DFT results

When the titanium–aluminum complex (TiHf–AlHf) in hafnium zirconate (HfZrO4) [Pc, monoclinic] (polar orthorhombic phase, Hf and Zr in alternate (001) planes, charge 0, spin 1/2, about C1 symmetry, nucleus: Zr with 7 O at 2.05 to 2.34 Å, 3.57 Å from the atom with the most spin) is calculated with PBEsol on HSE06 geometries (remark: a lower, rearranged state exists; the isotropic part is numerically unsure by about 3 MHz; the isotropic part lacks core polarization), the isotropic ⁹¹Zr HFCC is 2.90 MHz.

When the chlorine–aluminum complex (ClO–AlZr) in monoclinic zirconium(IV) oxide [P2_1/c, monoclinic] (charge +1, spin 1/2, on the O site with 3 Zr at a mean 2.09 Å, about C1 symmetry, nucleus: Zr with 7 O at 2.01 to 2.41 Å, 2.17 Å from the atom with the most spin) is calculated with PBEsol on HSE06 geometries (remark: this charge is never the stable one; the isotropic part is numerically unsure by about 3 MHz; the isotropic part lacks core polarization), the isotropic ⁹¹Zr HFCC is 9.37 MHz.

When the vacancy–zirconium complex (VO–ZrHf) in monoclinic hafnium(IV) oxide [P2_1/c, monoclinic] (charge +1, spin 1/2, on the O site with 3 Hf at a mean 2.08 Å, about C1 symmetry, nucleus: Zr with 6 O at 2.03 to 2.24 Å, part of the defect and with the most spin) is calculated with HSE06 (remark: the isotropic part is numerically unsure by about 3 MHz; the isotropic part lacks core polarization), the isotropic ⁹¹Zr HFCC is -86.8 MHz.

We ran PBEsol on HSE06 geometries on the zirconium–calcium complex (ZrAl–CaAl) in corundum (aluminum(III) oxide) (charge +2, spin 1, about C1 symmetry, nucleus: Zr with 6 O at 2.00 to 2.10 Å, part of the defect, 5.35 Å from the atom with the most spin) (remark: the isotropic part is numerically unsure by about 3 MHz; the isotropic part lacks core polarization) and found that its isotropic ⁹¹Zr HFCC is 0.28 MHz.

We ran r2SCAN on HSE06 geometries on the zirconium–nitrogen complex (ZrLa–NO) in hexagonal lanthanum sesquioxide [P-3m1, trigonal] (charge +1, spin 1/2, on the O site with 6 La at a mean 2.73 Å, about C1 symmetry, nucleus: Zr with 5 O at 2.05 to 2.22 Å and 1 N at 2.34 Å, part of the defect, 2.34 Å from the atom with the most spin) (remark: this charge is never the stable one; the isotropic part is numerically unsure by about 3 MHz; the isotropic part lacks core polarization; in a test radical the isotropic part was over 25% off the all-electron value) and found that its isotropic ⁹¹Zr HFCC is 9.62 MHz.

When O on N's site next to Zr on Al's site in wurtzite AlN [P63mc] (charge -1, spin 1/2, about Cs symmetry, nucleus: Zr with 1 O at 2.11 Å and 4 N at 2.11 to 2.80 Å, part of the defect and with the most spin) is calculated with HSE06 (remark: hardly checked against measurements for such a metal; much of the isotropic part may be the PAW potential's error; the isotropic part is numerically unsure by about 3 MHz; the orbital term is left out, and may be large; the isotropic part lacks core polarization), the isotropic ⁹¹Zr HFCC is 28.7 MHz.

We ran r2SCAN on HSE06 geometries on the zirconium–zirconium complex (ZrY–ZrY) in cubic yttrium sesquioxide (charge -1, spin 1/2, on the Y site with 6 O at a mean 2.28 Å and the Y site with 6 O at a mean 2.28 Å, about C1 symmetry, nucleus: Zr with 6 O at 2.16 to 2.26 Å, part of the defect and with the most spin) (remark: hardly checked against measurements for such a metal; much of the isotropic part may be the PAW potential's error; the isotropic part is numerically unsure by about 3 MHz; the orbital term is left out, and may be large; the isotropic part lacks core polarization; in a test radical the isotropic part was over 25% off the all-electron value) and found that its isotropic ⁹¹Zr HFCC is -68.8 MHz.

We ran HSE06 on the oxygen–zirconium complex (O_i–Zr_Si) in alpha-quartz silicon(IV) oxide [P3_221, trigonal] (charge +1, spin 1/2, about C1 symmetry, nucleus: Zr with 6 O at 1.89 to 2.52 Å, part of the defect, 2.32 Å from the atom with the most spin) (remark: the isotropic part is numerically unsure by about 3 MHz; the isotropic part lacks core polarization) and found that its isotropic ⁹¹Zr HFCC is 2.78 MHz.